DFT results

| crystal | symmetry | case | theory | remark | result |
|---|---|---|---|---|---|
| HfSn₃S₈ | P3̄m1 | sheet, 3 layers | r2SCAN+D3(BJ) | - | cleaving energy 0.32 J/m² |
| PtPdGeSi (010) surface | P2₁/m | 3.6 Å film | DFT (LDA) | - | computed Eg 0.00 eV |
| AlInGa2Zn2O8 | Pm | - | PBE+D3(BJ) | doubtful: it includes the strain energy of another functional's geometry | energy of mixing ΔE_mix (reference states: InGaZnO₄ and AlGaZnO₄, both in space group R3m) -7.269 meV per atom |
| hexagonal La2O2S | P-3m1 | (11-20) surface, 6.0 Å film | HSE06@PBE | - | computed min. direct gap 3.521 eV |
| Ga₃SbS₄ | I4/mmm | - | DFT-PBE | - | lattice parameter a 5.475 Å; c 10.89 Å |
| MoPt (100) surface | Pmma | 9.0 Å film | DFT-PBEsol | - | computed Eg 0.00 eV |
| Cs₂PdC₂ (112̄0) surface | P3̄m1 | 11.5 Å film | DFT-PBE | - | computed Eg 1.02 eV |
| Sb3GaSe4Te2 | Cm | - | PET-MAD-S 1.6+D3(BJ) (machine-learned potential) | - | volume 27.3 Å³/atom |